The band of the antisymmetric Si-O stretch of O bonded to Ga and Si (mixed with the Ga-O stretch of O bonded to Ga and Si; one mode per cell) at the reacting site after the step O-H* + O-SiH2(NEt2)* → (O)2SiH2* + HNEt2 (earlier: SiH2(NEt2)2 binds at O-H and loses NEt2 as HNEt2) on amorphous InGaZnO4 with 6.9 OH per nm² (1.2 nm² cell) was studied in r2SCAN+rVV10 (remark: not checked against measurements; one small patch, and a learned potential made the glass; the product may have lower forms), where its infrared intensity per cell for polarization perpendicular to the surface equals 0.3 km/mol.

Within ωB97M-V//ωB97X-D3(BJ), the gas-phase protolysis SiH(N(CH3)2)3 + PH3 → CH3N(CH3)SiH(PH2)N(CH3)CH3 + HN(CH3)2 is found to have an enthalpy of reaction at 298 K of 57.1 kJ mol⁻¹, a ΔG of reaction at 100 °C and 1 bar of 44.4 kJ mol⁻¹, a ΔG of reaction at 200 °C and 1 bar of 40.8 kJ mol⁻¹, a ΔG of reaction at 300 °C and 1 bar of 37.1 kJ mol⁻¹ and a ΔG of reaction at 400 °C and 1 bar of 33.4 kJ mol⁻¹.

gaseous Ni(OH)2 was studied in ωB97X-D3(BJ), where its μ_tot equals 0.00 D.

gaseous CuCp(OH) (name: (cyclopentadienyl)(hydroxo)copper) was studied in G0W0@ωB97X-D3(BJ)//ωB97X-D3(BJ) (remark: not checked against measurements), where its binding energy of occupied level 19 counted down from the HOMO, degenerate levels counted once equals 14.2 eV, its binding energy of occupied level 20 counted down from the HOMO, degenerate levels counted once equals 15.4 eV, its binding energy of occupied level 21 counted down from the HOMO, degenerate levels counted once equals 17.9 eV, its binding energy of occupied level 22 counted down from the HOMO, degenerate levels counted once equals 18.4 eV, its binding energy of occupied level 23 counted down from the HOMO, degenerate levels counted once equals 22.9 eV and its binding energy of occupied level 24 counted down from the HOMO, degenerate levels counted once equals 27.5 eV.

substitutional F at the O site in a-InGaZnO with In:Ga:Zn = 2:1:2 (mean across sites) was studied in HISS (remark: a learned potential made the glass; not checked against measurements; a lower hop is often missed; one hop doesn't show how mobile it is), where its lowest E_m for one F hop, q = +1 equals 1.59 eV.

Within transition-state theory on r2SCAN+rVV10, a single C_ad on clean NiSi(010) (standard Pnma setting, b shorter than a and c) (remark: this method missed its lab check on barriers; a lower route may have been missed; probably depends on the cell's size; the thin slab distorts; the surface is metastable, as it has a lower form) is found to have a single-path hopping rate in the most favorable direction at 25 °C of 1.3e-09 s⁻¹, a single-path hopping rate in the most favorable direction at 100 °C of 3.5e-05 s⁻¹, a single-path hopping rate in the most favorable direction at 250 °C of 4.2 s⁻¹ and a single-path hopping rate in the most favorable direction at 400 °C of 2800 s⁻¹.

C on Si's site with added H near the interface of nitrided SiO2 on the polar faces of 4H-SiC (Si-face 4H-SiC(0001)/nitrided SiO₂ interface 1, 3.2 Å on the 4H-SiC side) was studied in HISS (remark: one site in one model; the passivant doesn't stay bonded at the defect; not checked against measurements), where its dissociation energy for release of a free H atom, defect charge q = +1 in both initial and final states equals 3.84 eV, its dissociation energy for release of a free H atom, defect charge q = 0 in both initial and final states equals 2.89 eV, its E_b(H) (free-atom reference, E_F = E_V of 4H-SiC, positive if bound) equals 3.84 eV and its binding energy relative to an isolated H atom with the Fermi level at midgap of 4H-SiC (positive = bound) equals 2.89 eV.

Within RPBE//r2SCAN+rVV10, the removal of one surface atom as Ru(g) on H-covered Ru(101̄0) at a coverage of 2.2 H atoms/nm², starting from the clean surface (surface unit cell of 0.92 nm²) (remark: not checked against measurements; an upper bound; its electronic state is in doubt; r2SCAN+rVV10's magnetism here may be an artefact) is found to have an energy of removal at the most favourable site found, using surface ligands where any are needed of 6.99 eV.